1. CsTiO₆Br (P312, trigonal), using the CsTiO₆I cell parameters: DFT-PBEsol lowest zone-center optical phonon frequency (negative if imaginary) 44.89 cm^-1
2. Y₄Se₃SCl₄ (Fmm2, orthorhombic), +1.5% [100]/[001] shear strain: vdW-DF calculated direct band gap 2.519 eV
3. YbNi₂Si₂ (I4/mmm, tetragonal), -1.5% (100) biaxial strain: hybrid DFT (HSE06) mean atomic volume 14.7 Å³ per atom
4. L12 NbRu₃ (Pm3̄m, cubic), -1.6% (111) biaxial strain: PET-OMat-S (machine-learned potential) mean atomic volume 14.5 Å³ per atom
5. HfPt3S3Se5 (Pm): PET-OMAD-S+D3(BJ) (machine-learned potential) (remark: doubtful: it relaxed to a cell whose proportions differ from the given one's by over 8%) Hill shear modulus 26.85 GPa, polycrystalline Young's modulus (Hill) 70.23 GPa, isotropic Poisson ratio (VRH) 0.308
6. Hf₂Zr₄BC₃ (C2, monoclinic): PET-OMAD-S (machine-learned potential) incompressibility 142 GPa
7. FePd₃Al₄ (P4/mmm, tetragonal): PBEsol+DMFT largest local d moment surviving at long times in the paramagnet 0.224 μB, largest instantaneous d-shell magnetic moment 1.634 μB, mass enhancement m*/m 1.163
8. CuSnPTe (R3m, rhombohedral), using the CuSnAsTe cell parameters: PET-MAD-S 1.6 (machine-learned potential) (remark: without LO-TO splitting) highest-frequency Γ mode without LO–TO splitting 316 cm^-1